{"compound": "Y2Se3", "space_group": "C2/m", "method": "r²SCAN+rVV10", "formation enthalpy [eV atom⁻¹]": -2.1}
{"compound": "SrCa3Cu4N4", "space_group": "P-4m2", "method": "r2SCAN", "formation enthalpy [eV atom⁻¹]": -0.6}
{"compound": "chalcopyrite CuBS2", "method": "r2SCAN", "formation enthalpy [eV atom⁻¹]": -0.5}
{"compound": "SrYScO4", "space_group": "Pnma", "method": "r2SCAN", "formation enthalpy [eV atom⁻¹]": -3.6}
{"compound": "pyrochlore Bi2Ru2O7", "method": "r2SCAN", "formation enthalpy [eV atom⁻¹]": -1.2}
{"compound": "Zr8Ga3Ge11BiTe", "space_group": "Amm2", "method": "r2SCAN", "formation enthalpy [eV atom⁻¹]": -0.6}
{"compound": "Cu4TiS4", "space_group": "I-42m", "method": "r²SCAN+rVV10", "formation enthalpy [eV atom⁻¹]": -0.7}
{"compound": "Hf3GeB4", "space_group": "R-3m", "method": "r2SCAN", "formation enthalpy [eV atom⁻¹]": -0.9}